{"compound": "Ti₃Co₄In", "space_group": "R3̄m", "method": "r2SCAN", "reflectivity at 450 nm [%]": 55, "reflectivity at 550 nm [%]": 54, "reflectivity at 633 nm [%]": 55, "reflectivity at 650 nm [%]": 55}
{"compound": "PbSb₄S₇", "space_group": "P2₁/m", "system": "121Sb Mössbauer spectroscopy", "method": "r2SCAN+rVV10", "average Mössbauer isomer shift (IS) referenced to InSb [mm/s]": -6.01}
{"compound": "Hg₂PBrCl", "space_group": "C2/m", "method": "r2SCAN+rVV10", "average Hg Bader charge [e]": 0.55, "average P Bader charge [e]": -0.02, "average Br Bader charge [e]": -0.53, "average Cl Bader charge [e]": -0.55}
{"compound": "LaYNi", "space_group": "P21/m", "method": "r2SCAN", "single-crystal elastic constant C46 [GPa]": -8.3}
{"compound": "BaY2MnS5", "space_group": "I4/mcm", "method": "r2SCAN shifted to the HSE06 gap", "RI (long-wavelength limit)": 2.55, "ion-clamped dielectric constant": 6.52, "refractive index n (λ = 589 nm)": 2.76, "Δn (long-wavelength limit)": 0.040, "birefringence (λ = 589 nm)": 0.060, "direct absorption onset at α = 1 μm⁻¹ [eV]": 2.50}
{"compound": "RhPd₃Si₂", "space_group": "Pmc2₁", "method": "r2SCAN", "real relative permittivity (n² − k²) at 633 nm": 2.9, "dielectric loss factor ε″ at 633 nm wavelength": 19}
{"compound": "CsSbP₂S₇", "space_group": "C2", "method": "r2SCAN+rVV10", "hole effective mass along the a axis [m_e]": 2.3, "hole effective mass along [010] [m_e]": 3.3, "effective hole mass along the ab-plane normal [m_e]": 5.3}
{"compound": "RbCuBr₂F", "space_group": "P2₁/m", "method": "r2SCAN+U+rVV10", "shortest Cu–F bond length [Å]": 1.84, "shortest Cu–Br bond length [Å]": 2.36, "shortest Rb–F bond length [Å]": 2.68}
{"compound": "Ti3Ta2Mo", "space_group": "P-1", "method": "r2SCAN", "DOS at the Fermi level [per eV per atom]": 1.28}
{"compound": "K₅Na₃Cl₈", "space_group": "R3̄m", "method": "r2SCAN+rVV10", "shortest Na–Cl bond length [Å]": 2.88, "shortest K–Cl bond length [Å]": 3.00}
{"compound": "Sc2InS", "space_group": "R3m", "method": "r2SCAN", "imaginary dielectric function ε2 (interband only) at 0.5 eV": 60, "imaginary dielectric function ε2 (interband only) at 0.75 eV": 31, "imaginary dielectric function ε2 (interband only) at 1 eV": 17, "imaginary dielectric function ε2 (interband only) at 1.25 eV": 19, "imaginary dielectric function ε2 (interband only) at 1.5 eV": 17, "imaginary dielectric function ε2 (interband only) at 2 eV": 18}
{"compound": "NaLiNi(PO₄)F", "space_group": "P2₁/c", "method": "r2SCAN+U", "electron mass 3° off the ab-plane normal [m_e]": 37}
{"compound": "GaPO₃S", "space_group": "P1", "method": "r2SCAN", "average Ga Bader charge [e]": 1.86, "average P Bader charge [e]": 3.46, "average O Bader charge [e]": -1.49, "average S Bader charge [e]": -0.85}
{"compound": "Rh₃Ir", "space_group": "I4/mmm", "method": "r2SCAN", "single-crystal elastic constant C11 [GPa]": 493, "single-crystal elastic constant C12 [GPa]": 214, "single-crystal elastic constant C13 [GPa]": 217, "single-crystal elastic constant C33 [GPa]": 491, "single-crystal elastic constant C44 [GPa]": 221, "single-crystal elastic constant C66 [GPa]": 219}
{"compound": "cobaltaustinite (CaCo(AsO₄)(OH))", "method": "r2SCAN+U", "single-crystal elastic constant C11 [GPa]": 165, "single-crystal elastic constant C12 [GPa]": 60.0, "single-crystal elastic constant C13 [GPa]": 66.4, "single-crystal elastic constant C22 [GPa]": 148, "single-crystal elastic constant C23 [GPa]": 62.2, "single-crystal elastic constant C33 [GPa]": 208}
{"compound": "Ba2PbCeO6", "space_group": "R-3", "method": "r2SCAN + spin-orbit coupling", "spin splitting of the valence band [meV]": 0.00, "linear-in-k valence-band spin-splitting parameter [eV Å]": 0.00, "energy separation of the spin-split conduction bands [meV]": 0.00, "spin-splitting coefficient α for conduction electrons [eV Å]": 0.00}